Calculated properties

- orthorhombic Al4CO4 (aluminum tetraoxycarbide) in Cmc2_1: hybrid DFT (HSE06) calculated minimum vertical gap between the valence and conduction bands 5.31 eV
- (102)-oriented tetragonal La4BaSi3 surface in I4/mcm: DFT (r2SCAN) surface energy σ 0.8 J m-2
- La5Pb3O in I4/mcm, face: (0 0 1): r2SCAN, with faces that a learned potential relaxed and DFT didn't nanoparticle formation energy ΔEf at a size of 5 nm, using slab models relaxed only with a machine-learned interatomic potential -1.122 eV/atom
- monoclinic BiSn2Ir3VTaZr in Cm: hybrid DFT (HSE06) calculated minimum vertical gap between the valence and conduction bands 1.69 eV
- tetragonal Ba6Sb2O in I4/mcm: DFT (r2SCAN) volumetric mass density 4.50 g/cc, signed distance to the hull of all other phases (positive above) 223 meV per atom, cohesive energy per atom 3.41 eV/atom, DOS at EF 0.51 per eV per atom
- rhombohedral Nb3ScO6 in R-3: DFT (r2SCAN) max. atomic moment 0.10 μB, μ0M 0.00 T, ferromagnetic stabilization energy relative to the lowest competing magnetic order -9 meV per magnetic atom
- (011)-oriented triclinic Sc5Te4Se4 surface in P1: r2SCAN+rVV10 surface energy σ 0.5 J m-2
- monoclinic Ta6Sr5O20 in Cm: hybrid DFT (HSE06) calculated minimum vertical gap between the valence and conduction bands 4.08 eV
- trigonal ScCu2YTe2Se2 in P3m1: hybrid DFT (HSE06) calculated band gap Eg 1.4 eV
- (001)-oriented monoclinic CuLu2LiSe4 surface in P2_1/c: DFT (r2SCAN) surface energy σ 0.5 J m-2
- (101)-oriented orthorhombic AlAu surface in Pnma: DFT (r2SCAN) surface energy σ 1.2 J m-2
- NdTaO4 in P21/c: hybrid DFT (HSE06) (remark: 4f levels left out) calculated minimum vertical gap between the valence and conduction bands 5.35 eV